hydroxylated α-cristobalite SiO₂(101) (single silanols, 4.9 OH/nm²), band of the O-H stretch of weakly hydrogen-bonded OH bonded to Si (2 modes per cell) at the reacting site after the step O-HfCl3* + O → O-HfOCl2* + Cl (earlier: HfCl4 binds at O-H and loses Cl as HCl), A_cell = 1.6 nm²
functional: r²SCAN+rVV10
remark: such values missed their lab check in r2SCAN+rVV10; the product may have lower forms
mean harmonic wavenumber weighted by IR intensity: 3764 1/cm
ν̃_harm with H replaced by ²H: 2741 1/cm

β-Si₃N₄(101̄0) surface terminated with 4.5 NH₂ and 4.5 NH per nm², band of the scissor of NH2 bonded to Si (4 modes per cell) at the reacting site after the step N-H* + HfCl4 → N-HfCl3* + HCl, A_cell = 1.3 nm²
functional: r²SCAN+rVV10
remark: such values missed their lab check in r2SCAN+rVV10; the product may have lower forms
mean harmonic wavenumber weighted by IR intensity: 1577 1/cm
ν̃_harm with H replaced by ²H: 1174 1/cm

clean (0001) surface of ruthenium, band of the umbrella of CH3 bonded to C (2 modes per cell) at the reacting site after the step AlMe2(OiPr) → AlMe(OiPr)* + Me*, A_cell = 1.0 nm²
functional: r²SCAN+rVV10
remark: such values missed their lab check in r2SCAN+rVV10; the product may have lower forms
mean harmonic wavenumber weighted by IR intensity: 1388 1/cm

wurtzite GaN, F–Be defect pair (Fᵢ–Be_{Ga}), charge -1, Cs symmetry, local vibrational mode: the 2nd highest of 7
functional: HSE06 at r²SCAN's lattice
remark: may lie within the host's longitudinal optical band
mode frequency (harmonic): 782 1/cm

cubic Y2O3 (Ia-3), Ge on Y's site next to Si on Y's site, charge +2, C1 symmetry, local vibrational mode: the 4th highest of 4 found about its light atoms
functional: r2SCAN
remark: its lab check passed, but had no case like this
mode frequency (harmonic): 729 1/cm
wavenumber ν̃ in the harmonic approximation (Si-30 replacing Si-28 on the defect's Si site): 725 1/cm

amorphous InGaZnO₄ surface carrying 6.9 × 10¹⁴ OH/cm², band of the O-H stretch of hydrogen-bonded OH bonded to two Zn (one mode per cell) at the reacting site before the step O-SiH2(NEt2)* + H2O → O-SiH2(OH)* + HNEt2 (earlier: SiH2(NEt2)2 binds at O-H and loses NEt2 as HNEt2), A_cell = 1.2 nm²
functional: rev-vdW-DF2
remark: such values missed their lab check in r2SCAN+rVV10; one small patch, and a learned potential made the glass
harmonic normal-mode frequency: 3451 1/cm

β-Ga₂O₃, Li in an interstitial position (Liᵢ), charge +1, Cs symmetry, local vibrational mode: the only one, mainly a stretch of O-Li
functional: PBEsol at r²SCAN's lattice
remark: its lab check passed, but had no case like this
mode frequency (harmonic): 843 1/cm

SH/H-terminated Ge(100)-(2×1) (one of each per dimer, all SH on the same side of the dimer row), band of the S-H stretch of weakly hydrogen-bonded SH bonded to Ge (one mode per cell) at the reacting site after the step S-H* + SiMe3(NMe2) → S-SiMe3* + HNMe2, A_cell = 1.3 nm²
functional: rev-vdW-DF2
remark: the product may have lower forms
harmonic normal-mode frequency: 2413 1/cm

Si(100)-(2×1), with one NH2 and one H on each dimer, and every NH2 on the same side of the row, band of the wag of NH2 bonded to Si (4 modes per cell) at the reacting site before the step N-H* + HfCl4 → N-HfCl3* + HCl, 1.2 nm² cell
functional: PBEsol
mean harmonic wavenumber weighted by IR intensity: 520 1/cm

rhombohedral perovskite AlLaO₃, Si–N defect pair (Si_{Al}–N_{O}), charge +4, C1 symmetry, local vibrational mode: the 3rd highest of 5 found about its light atoms, shared by the defect's N and Si
functional: RPBE at r²SCAN's lattice
remark: its lab check passed, but had no case like this
mode frequency (harmonic): 982 1/cm

hydroxylated (0001) surface of α-Al₂O₃ at a bridging OH coverage of 15.3 nm⁻², band of the bend of OH bonded to two Al (mixed with the bend of OH bonded to two Al and Hf; the 3rd highest in wavenumber of 3 such; one mode per cell) at the reacting site before the step O-H* + (O)2HfCl2* → (O)3HfCl* + HCl (earlier: HfCl4 binds at O-H and loses Cl as HCl, then the grafted group loses Cl as HCl to another O-H), A_cell = 1.4 nm²
functional: rev-vdW-DF2
remark: such values missed their lab check in r2SCAN+rVV10
harmonic normal-mode frequency: 813 1/cm

H-terminated Si₀.₅Ge₀.₅(100)-(2×1) (one H per dimer atom), band of the skeletal bend at N bonded to two C and Hf (mixed with the skeletal bend at Hf bonded to three N and Si; 3 modes per cell) at the reacting site after the step Si-H* + Hf(NEtMe)4 → Si-Hf(NEtMe)3* + HNEtMe, A_cell = 1.2 nm²
functional: rev-vdW-DF2
remark: one random arrangement of the alloy; the product may have lower forms
mean harmonic wavenumber weighted by IR intensity: 413 1/cm

3C-GaP, vacancy–N defect pair (V_{P}–N_{P}), charge +3, Cs symmetry, local vibrational mode: the 3rd highest of 3
functional: PBEsol at r²SCAN's lattice
harmonic wavenumber for a supercell of 64 lattice sites with single-k-point sampling: 408 1/cm

clean (110) surface of molybdenum, loss peak (mostly the Si-H stretch of SiH bonded to four Mo) in the infrared difference spectrum (after less before, reacting groups only, field normal to the surface, 20 cm-1 line width) of the step SiH2* → SiH* + H* (earlier: SiH4 dissociates at its bond to H, then the fragment gives H to the face), A_cell = 1.1 nm²
functional: r²SCAN+rVV10
remark: such values missed their lab check in r2SCAN+rVV10; the product may have lower forms
harmonic normal-mode frequency: 2182 1/cm

Ir(111) with 0.25 ML of O in fcc hollows, (2×2), band of the bend of CH bonded to two C and Ir (the 6th highest in wavenumber of 6 such; 3 modes per cell) at the reacting site after the step RuCp2 → Ru(C5H5)* + C5H5*, A_cell = 1.0 nm²
functional: rev-vdW-DF2
remark: such values missed their lab check in r2SCAN+rVV10; the product may have lower forms
mean harmonic wavenumber weighted by IR intensity: 841 1/cm

wurtzite ZnO (P6₃mc), Na–N defect pair (Na_{Zn}–N_{O}), charge -1, C3v symmetry, local vibrational mode: the highest of 2, 2-fold degenerate
functional: RPBE at r²SCAN's lattice
remark: its lab check passed, but had no case like this
mode frequency (harmonic): 629 1/cm